SCAN gives Cd2SeS (P-4m2, no. 115) (under biaxial strain of +1.5% in the (001) plane) a total energy per atom referenced to zero strain of 1.513 meV/atom and a direction-averaged in-plane stress σ_ip (positive for tension) of 0.597 GPa.

PBE+D3(BJ) predicts that GaAlP2 (P-4m2) (+0.75% uniaxial strain along [100]) has a total energy per atom referenced to zero strain of 0.451 meV/atom and a uniaxial stress (+ tensile, − compressive) of 0.948 GPa.

MACE-MPA-0 (machine-learned potential) predicts that Ti2Pt2GeSi (Pmn21) (+0.5% uniaxial strain along [010]) has a total energy per atom referenced to zero strain of 0.181 meV/atom and a uniaxial stress (+ tensile, − compressive) of 0.752 GPa.

PET-MAD-S 1.6 (machine-learned potential) gives RuNiAl2 (P4/mmm, no. 123) (under biaxial strain of -1% in the (110) plane) a total energy per atom referenced to zero strain of 3.173 meV/atom and a direction-averaged in-plane stress σ_ip (positive for tension) of -4.135 GPa.

SevenNet-l3i5 (machine-learned potential) predicts that orthorhombic CaTiO3 (Pnma) (+1% biaxial strain in the (001) plane) has a total energy per atom referenced to zero strain of 2.134 meV/atom and a direction-averaged in-plane stress σ_ip (positive for tension) of 2.963 GPa.

rigid-ion Morse (force field) predicts that Sc2O3 (P-3m1) (+2.4% uniaxial strain along [11-20]) (remark: doubtful: it relaxed to a cell whose proportions differ from the given one's by over 8%) has a total energy per atom referenced to zero strain of -14.87 meV/atom and a uniaxial stress (+ tensile, − compressive) of -8.714 GPa.

CHGNet 0.3.0 (machine-learned potential) gives rhombohedral KNbO3 (R3m) (+2% uniaxial strain along [11-20], other dimensions held) a total energy per atom referenced to zero strain of 2.637 meV/atom and a uniaxial stress (+ tensile, − compressive) of 3.091 GPa.

DFT (PBEsol) predicts that Mg2Zn3O5 (I-4m2, no. 119) (uniaxial [001] strain of +1.5%) has a total energy per atom referenced to zero strain of 0.469 meV/atom and a uniaxial stress (+ tensile, − compressive) of 0.848 GPa.

PET-OMat-S (machine-learned potential) predicts that berlinite (aluminum phosphate) (-4.5% uniaxial deformation along [11-20], cell otherwise fixed) has a total energy per atom referenced to zero strain of 6.157 meV/atom and a uniaxial stress (+ tensile, − compressive) of -3.157 GPa.

DFT (PBEsol) predicts that a sheet of SnGePCl (biaxial in-plane strain ε = +0.75%) has a total energy per atom referenced to zero strain of 0.306 meV/atom and a mean in-plane stress (σ_xx + σ_yy)/2 (negative in compression) of 0.526 N/m.

SevenNet-0 (machine-learned potential) gives Mn4Ni3Pd (Im-3m, no. 229) (under biaxial strain of +2% in the (111) plane) a total energy per atom referenced to zero strain of 7.851 meV/atom and a direction-averaged in-plane stress σ_ip (positive for tension) of 4.605 GPa.

DFT (PBEsol) gives Sr4RhTaO8 (C2/m, no. 12) (shear strain of +2.25% between the [100] and [010] directions) a total energy per atom referenced to zero strain of 1.308 meV/atom and a tangential stress of 1.347 GPa.

MACE-MPA-0 (machine-learned potential) predicts that SnGeSi (Cm, no. 8) (under biaxial strain of +0.8% in the (001) plane) has a total energy per atom referenced to zero strain of 0.907 meV/atom and a direction-averaged in-plane stress σ_ip (positive for tension) of 0.697 GPa.

GFN1-xTB (tight binding) predicts that GeSi9 (R3m, no. 160) (-2.25% equibiaxial strain in (0001), other strain components zero) has a total energy per atom referenced to zero strain of 15.48 meV/atom and a direction-averaged in-plane stress σ_ip (positive for tension) of -5.280 GPa.

DFT (PBE) predicts that Li7Ag2N3 (R-3m, no. 166) (shear strain of +5.4% between the [1-100] and [0001] directions) has a total energy per atom referenced to zero strain of 2.465 meV/atom and a tangential stress of 1.235 GPa.

PET-MAD-S 1.6 (machine-learned potential) predicts that a sheet of TaNbS2Se2 (+0.8% biaxial strain in its plane) has a total energy per atom referenced to zero strain of 0.998 meV/atom and a mean in-plane stress (σ_xx + σ_yy)/2 (negative in compression) of 0.585 N/m.

MACE-MPA-0 (machine-learned potential) gives Mg2InGa3O8 (R-3m, no. 166) (under biaxial strain of -0.8% in the (0001) plane) a total energy per atom referenced to zero strain of 1.444 meV/atom and a direction-averaged in-plane stress σ_ip (positive for tension) of -2.572 GPa.

CHGNet 0.3.0 (machine-learned potential) gives Ni4SiGeO8 (F-43m) (-3% biaxial strain in the (001) plane) a total energy per atom referenced to zero strain of 12.06 meV/atom and a direction-averaged in-plane stress σ_ip (positive for tension) of -6.816 GPa.

PET-MAD-S 1.6 (machine-learned potential) predicts that HgZn4S3Se2 (Cm) (-2% biaxial strain in the (0001) plane) has a total energy per atom referenced to zero strain of 6.822 meV/atom and a direction-averaged in-plane stress σ_ip (positive for tension) of -2.541 GPa.

DFT (PBE) gives Tl2CdGeTe4 (I-42m, no. 121) (+2% uniaxial deformation along [001], cell otherwise fixed) a total energy per atom referenced to zero strain of 1.956 meV/atom and a uniaxial stress (+ tensile, − compressive) of 0.916 GPa.

MACE-MPA-0 (machine-learned potential) gives Rh2Cu (I4/mcm, no. 140) (under biaxial strain of +1.5% in the (100) plane) a total energy per atom referenced to zero strain of 0.006 meV/atom and a direction-averaged in-plane stress σ_ip (positive for tension) of -0.332 GPa.

DFT (r2SCAN) gives zinc-blende aluminum arsenide (under biaxial strain of -3% in the (001) plane) a total energy per atom referenced to zero strain of 16.55 meV/atom and a direction-averaged in-plane stress σ_ip (positive for tension) of -3.976 GPa.

DFT (PBEsol) gives In6P5Sb (Cm, no. 8) (uniaxial [100] strain of +0.5%) a total energy per atom referenced to zero strain of 0.116 meV/atom and a uniaxial stress (+ tensile, − compressive) of 0.281 GPa.

PBEsol+D3(BJ) gives B3 zinc oxide (under biaxial strain of +2% in the (111) plane) a total energy per atom referenced to zero strain of 7.094 meV/atom and a direction-averaged in-plane stress σ_ip (positive for tension) of 4.673 GPa.

MACE-MPA-0 (machine-learned potential) predicts that HfNbO4 (P-4m2, no. 115) (-4.5% uniaxial deformation along [100], cell otherwise fixed) has a total energy per atom referenced to zero strain of 27.03 meV/atom and a uniaxial stress (+ tensile, − compressive) of -17.78 GPa.

MACE-MPA-0+D3(BJ) (machine-learned potential) gives wurtzite aluminum nitride (P63mc, no. 186) (shear strain of +1.2% between the [0001] and [1-100] directions) a total energy per atom referenced to zero strain of 0.500 meV/atom and a tangential stress of 1.270 GPa.

DFT (r2SCAN) gives a sheet of MoSSe (biaxial in-plane strain ε = +2%) a total energy per atom referenced to zero strain of 11.07 meV/atom and a mean in-plane stress (σ_xx + σ_yy)/2 (negative in compression) of 2.950 N/m.

SevenNet-0 (machine-learned potential) gives CsRbGe2Cl6 (Pm, no. 6) (uniaxial [100] strain of +0.8%) a total energy per atom referenced to zero strain of 0.076 meV/atom and a uniaxial stress (+ tensile, − compressive) of 0.085 GPa.

PET-OMat-S (machine-learned potential) gives Mn2CuAuIn8 (P422, no. 89) (uniaxial [110] strain of -2%) a total energy per atom referenced to zero strain of 1.999 meV/atom and a uniaxial stress (+ tensile, − compressive) of -1.535 GPa.

DFT (PBE) gives sinoite (disilicon dinitride oxide) (uniaxial [010] strain of -2.4%) a total energy per atom referenced to zero strain of 4.859 meV/atom and a uniaxial stress (+ tensile, − compressive) of -5.082 GPa.

MACE-MPA-0 (machine-learned potential) gives CoNiB (Ima2, no. 46) (under biaxial strain of -1% in the (001) plane) a total energy per atom referenced to zero strain of 2.153 meV/atom and a direction-averaged in-plane stress σ_ip (positive for tension) of -3.990 GPa.

SevenNet-0 (machine-learned potential) predicts that Nb3WO8 (C2/m, no. 12) (uniaxial [010] strain of -0.75%) (remark: doubtful: it relaxed to a cell whose proportions differ from the given one's by over 8%) has a total energy per atom referenced to zero strain of 0.257 meV/atom and a uniaxial stress (+ tensile, − compressive) of -0.850 GPa.